{"compound": "TlBaMoF₆", "space_group": "P3̄1c, no. 163", "method": "HSE06", "highest Mo on-site moment magnitude within atom-centered spheres [μ_B]": 1.74}
{"compound": "Sr(OH)Br", "space_group": "C2/m, no. 12", "method": "r2SCAN", "11 component of the elastic stiffness tensor in Voigt notation [GPa]": 40.8, "12 component of the elastic stiffness tensor in Voigt notation [GPa]": 16.1, "13 component of the elastic stiffness tensor in Voigt notation [GPa]": 21.0, "22 component of the elastic stiffness tensor in Voigt notation [GPa]": 58.5, "23 component of the elastic stiffness tensor in Voigt notation [GPa]": 23.0, "33 component of the elastic stiffness tensor in Voigt notation [GPa]": 41.8}
{"compound": "LaNiAuGe₂", "space_group": "I4̄m2, no. 119", "method": "r2SCAN", "average Bader charge of La [e]": 1.58, "average Bader charge of Ni [e]": -0.18, "average Bader charge of Au [e]": -0.85, "average Bader charge of Ge [e]": -0.27}
{"compound": "Na₄Mn₂(P₂O₇)F₆", "space_group": "P2/c, no. 13", "method": "r2SCAN+U", "calculated bandgap energy [eV]": 1.67}
{"compound": "Li₃MoCl₆", "space_group": "P3̄1c, no. 163", "method": "r2SCAN+U", "valence-band effective DOS at 300 K [cm⁻³]": 6.1e+20, "VB1–VB2 splitting in the spin channel of the VBM [eV]": 0.00, "depth of the opposite-spin valence-band top below the VBM [eV]": 0.95}
{"compound": "BaZrSe₃", "space_group": "Pnma, no. 62", "method": "r2SCAN+rVV10", "d_NN(Zr–Se) [Å]": 2.66, "d_NN(Ba–Se) [Å]": 3.26}
{"compound": "Li₅Zn₂Al₂", "space_group": "P3̄m1, no. 164", "method": "r2SCAN", "mean Li Bader volume [Å3]": 3.7, "mean Zn Bader volume [Å3]": 33.7, "mean Al Bader volume [Å3]": 25.0}
{"compound": "V3Si2", "space_group": "P4/mbm", "method": "r2SCAN", "bulk modulus K [GPa]": 182}
{"compound": "Hf₅SnGe₂", "space_group": "I4/mcm, no. 140", "method": "r2SCAN", "interband part of Im ε(ω) at a photon energy of 3 eV": 13, "interband part of Im ε(ω) at a photon energy of 5 eV": 11}
{"compound": "KTl2TcBr8", "space_group": "P2/m", "method": "r2SCAN+rVV10", "unsigned on-site spin magnetic moment (Tc, w/ SOC) [μ_B]": 1.92, "net spin moment with SOC [μB per formula unit]": 2.05}
{"compound": "Cu₄Te₂SeS", "space_group": "I4̄2m, no. 121", "method": "r2SCAN", "zz component of the Cu electric-field-gradient tensor in its principal axis system [×10²¹ V/m²]": -4.12, "EFG asymmetry (Cu)": 0.77, "magnitude of e²qQ/h at the Cu site [MHz]": 21.9, "position of the highest-frequency peak in the copper NQR spectrum [MHz]": 12.0, "zz component of the Te electric-field-gradient tensor in its principal axis system [×10²¹ V/m²]": -16.4, "EFG asymmetry (Te)": 0.00}
{"compound": "KBa3RhO6", "space_group": "R-3c", "method": "r2SCAN", "formation energy from the elements [eV atom⁻¹]": -2.15}
{"compound": "Sr2AuGe2", "space_group": "C2/m", "method": "r2SCAN", "average Bader charge of Sr [e]": 1.39, "average Bader charge of Au [e]": -1.06, "average Bader charge of Ge [e]": -0.86}
{"compound": "ScPdAl₃", "space_group": "Pnma, no. 62", "method": "r2SCAN", "hyperbolic spectral bandwidth Δ(ħω) [eV]": 0.00, "average interband ε₂ between 800 and 2500 nm": 38}
{"compound": "InIrF₆", "space_group": "C2/m, no. 12", "method": "r2SCAN+rVV10", "46 component of the elastic stiffness tensor in Voigt notation [GPa]": 6.9}
{"compound": "PbSe₂", "space_group": "C2/m, no. 12", "method": "r2SCAN+rVV10", "m_e* [m_e]": 0.29}